formula, space group, theory, result, expt.
Tc2Al, I4/mmm, r²SCAN, calculated density 8.87 g/cc; energy relative to competing phases -110 meV per atom; density of states at the Fermi energy 0.57 per eV per atom, density = 8.895 g/cm³ (X-ray)
V3Re3OsSi, R-3m, PBEsol, calculated density 14.48 g/cc; density of states at the Fermi energy 0.40 per eV per atom, -
Li2NiCoO4, P2/m, r2SCAN+U, calculated density 4.97 g/cc; energy relative to competing phases 10 meV per atom, -
ZrS, P63/mmc, r²SCAN, calculated density 5.78 g/cc; energy of cohesion 6.08 eV atom⁻¹; density of states at the Fermi energy 0.419 per eV per atom, -
K3Cu3P2, R-3m, r2SCAN+rVV10, calculated density 3.40 g/cc; energy relative to competing phases -40 meV per atom; energy of cohesion 3.18 eV atom⁻¹, -
NiSc6Cl10, P-1, r2SCAN+rVV10, calculated density 2.95 g/cc; energy relative to competing phases -6 meV per atom; energy of cohesion 4.67 eV atom⁻¹, -
silver tellurite (Ag2TeO3), Cm, r²SCAN, calculated density 7.00 g/cc; energy of cohesion 3.37 eV atom⁻¹, -
phosphorus oxynitride (PON), C2, r²SCAN, calculated density 2.67 g/cc; energy relative to competing phases 6 meV per atom; energy of cohesion 4.95 eV atom⁻¹, -
CaCuBi, P63mc, PBE, calculated density 7.08 g/cc; energy relative to competing phases 39 meV per atom; energy of cohesion 3.14 eV atom⁻¹; density of states at the Fermi energy 0.05 per eV per atom, -
RbLiSe, P4/nmm, r2SCAN+rVV10, calculated density 3.65 g/cc; energy relative to competing phases -53 meV per atom; energy of cohesion 3.11 eV atom⁻¹, -
La3YSb2, P-4m2, r²SCAN, calculated density 6.34 g/cc; energy relative to competing phases 50 meV per atom; energy of cohesion 4.51 eV atom⁻¹; density of states at the Fermi energy 0.96 per eV per atom, -
BaCd2Bi2, P-3m1, r2SCAN+rVV10, calculated density 7.60 g/cc; energy relative to competing phases 1 meV per atom; energy of cohesion 2.52 eV atom⁻¹; density of states at the Fermi energy 0.046 per eV per atom, -
KTiF5, P4/m, r²SCAN, calculated density 2.62 g/cc; energy relative to competing phases 27 meV per atom; energy of cohesion 4.98 eV atom⁻¹, -
Ta2Ni3S8, Pbam, r²SCAN, calculated density 5.37 g/cc; energy relative to competing phases -33 meV per atom; energy of cohesion 4.99 eV atom⁻¹, -
NaScTi2O6, Pm, r²SCAN, calculated density 4.14 g/cc; energy relative to competing phases 10 meV per atom; energy of cohesion 6.42 eV atom⁻¹, -
SbPO4, P21/m, r²SCAN, calculated density 4.29 g/cc; energy relative to competing phases -71 meV per atom; energy of cohesion 4.91 eV atom⁻¹, density = 4.45 g/cm³ (X-ray density)